DFT results

Formula, Space group, System, Functional, Result
C4Cl3CoO4Pb, R3, in the C4Cl3CoO4Ge lattice, HSE06+D3, mean distance to the nearest neighbour 1.584 Å; mean distance from the Pb site to its 4 nearest neighbours 2.464 Å
FeCo8, I4/mmm, "+2% uniaxial strain along [100], other dimensions held", DFT-PBEsol, mean distance to the nearest neighbour 2.438 Å; shortest distance from Co to its first shell of neighbours 2.428 Å; longest distance from Co to its first shell of neighbours 2.555 Å
AuSnBi, I4mm, in the AgSnBi lattice, r²SCAN+rVV10, mean distance to the nearest neighbour 3.005 Å
PbNb2O6, Pmma, in the BaNb2O6 lattice, DFT (r2SCAN), mean distance to the nearest neighbour 2.019 Å
NiOF3, C2/m, "under uniaxial strain of -2.4% in the [010] direction, other dimensions fixed", r²SCAN+rVV10, mean distance to the nearest neighbour 1.722 Å; shortest distance from F to its first shell of neighbours 1.764 Å; longest distance from F to its first shell of neighbours 2.015 Å
Ti3AlC2, P63/mmc, [1-100]–[0001] shear strain: +4.5%, DFT (r2SCAN), mean distance to the nearest neighbour 2.204 Å; shortest distance from Al to its first shell of neighbours 2.814 Å; longest distance from Al to its first shell of neighbours 3.070 Å
HfGeO4, I-4m2, on the lattice of TiGeO4, hybrid DFT (HSE06), mean distance to the nearest neighbour 1.850 Å; mean distance from the Hf site to its 6 nearest neighbours 1.998 Å
CdGa4As4Se, R3m, "under uniaxial strain of +3% in the [11-20] direction, other dimensions fixed", hybrid DFT (HSE06), mean distance to the nearest neighbour 2.485 Å; shortest distance from Ga to its first shell of neighbours 2.442 Å; longest distance from Ga to its first shell of neighbours 2.509 Å